First-principles data

When the point defect V_Te in antifluorite K2Te is calculated with r²SCAN+rVV10 with HSE06 band edges (remark: further charges may be stable), the zero phonon line (electron capture at charge +2) is 2.10 eV, the relaxation energy (electron capture at charge +2) is 0.60 eV, the mean phonon energy (electron capture at charge +2) is 11 meV, the lower bound on the Huang Rhys factor (electron capture at charge +2) is 57.0, the classical barrier to nonradiative capture (electron capture at charge +2) is 0.94 eV and the emission peak if radiative (electron capture at charge +2) is 1.50 eV.